{"compound": "ZnCu3Sn3SiP8", "space_group": "C2", "method": "WC", "remark": "doubtful: it includes the strain energy of another functional's geometry", "E_f [eV/atom]": -0.03}
{"compound": "HfTaC2", "space_group": "P4/nmm", "method": "HSE", "remark": "doubtful: it includes the strain energy of another functional's geometry", "E_f [eV/atom]": -0.91}
{"compound": "CuPd3Fe", "space_group": "Cmcm, orthorhombic", "method": "r²SCAN", "E_f [eV/atom]": -0.17}
{"compound": "In2MgSr8", "space_group": "Immm, orthorhombic", "method": "r²SCAN", "E_f [eV/atom]": -0.19}
{"compound": "vacancy-ordered double perovskite Rb2HfCl6", "space_group": "Fm-3m", "method": "TM", "remark": "doubtful: it includes the strain energy of another functional's geometry", "E_f [eV/atom]": -2.13}
{"compound": "TiSr4Ba2O8", "space_group": "I4/mmm, tetragonal", "method": "OFR2", "remark": "doubtful: it includes the strain energy of another functional's geometry", "E_f [eV/atom]": -2.84}
{"compound": "TiLiSi2O6", "space_group": "C2/c, monoclinic", "method": "MACE-MPA-0+D3(BJ) (machine-learned potential)", "E_f [eV/atom]": -2.94}
{"compound": "ScYAs", "space_group": "P4/nmm, tetragonal", "method": "GGA-PBEsol", "E_f [eV/atom]": -1.11}
{"compound": "CdInTlGeSe4", "space_group": "I222, orthorhombic", "method": "r2SCAN+rVV10", "E_f [eV/atom]": -0.47}
{"compound": "Sn6Rh4Ba", "space_group": "I-42m, tetragonal", "method": "vdW-DF3-opt2", "remark": "doubtful: it includes the strain energy of another functional's geometry", "E_f [eV/atom]": -0.54}
{"compound": "Cd4MgTe5", "space_group": "R3m, rhombohedral", "method": "MACE-MPA-0+D3(BJ) (machine-learned potential)", "E_f [eV/atom]": -0.44}
{"compound": "Ni2PdCoSi4", "space_group": "Pm, monoclinic", "method": "GGA-PBEsol", "E_f [eV/atom]": -0.60}
{"compound": "BaCaZn2Sn2", "space_group": "P-3m1", "method": "GGA-PBEsol", "E_f [eV/atom]": -0.55}
{"compound": "full-Heusler SnPd2Hf", "method": "optB88-vdW", "remark": "doubtful: it includes the strain energy of another functional's geometry", "E_f [eV/atom]": -0.58}
{"compound": "GaAg2SrGe", "space_group": "I4mm, tetragonal", "method": "PBEsol+D3(BJ)", "remark": "doubtful: it includes the strain energy of another functional's geometry", "E_f [eV/atom]": -0.38}
{"compound": "Ag3Ni4Co", "space_group": "Cmmm, orthorhombic", "method": "LDA", "E_f [eV/atom]": 0.29}
{"compound": "Ba5S4Te", "space_group": "Immm, orthorhombic", "method": "HSE", "E_f [eV/atom]": -2.21}
{"compound": "NbCrP", "space_group": "P-62m", "method": "GGA-PBEsol", "E_f [eV/atom]": -0.82}
{"compound": "VNbHf2N4", "space_group": "Cm, monoclinic", "method": "r²SCAN", "E_f [eV/atom]": -1.55}
{"compound": "In8PAs3Sb4", "space_group": "Pmm2, orthorhombic", "method": "r²SCAN", "E_f [eV/atom]": -0.29}
{"compound": "TiHf2S4Se2", "space_group": "C2/m, monoclinic", "system": "nanosheet, 1-layer-thick film", "method": "rev-vdW-DF2", "E_f [eV/atom]": -1.44}
{"compound": "CoLaPoO6", "space_group": "P312, trigonal", "method": "optPBE-vdW", "remark": "doubtful: it includes the strain energy of another functional's geometry", "E_f [eV/atom]": -1.82}
{"compound": "NdScGe", "space_group": "I4/mmm", "method": "SevenNet-0 (machine-learned potential)", "E_f [eV/atom]": -0.75}
{"compound": "RbSbF3Br", "space_group": "P-1", "method": "r²SCAN", "E_f [eV/atom]": -2.40}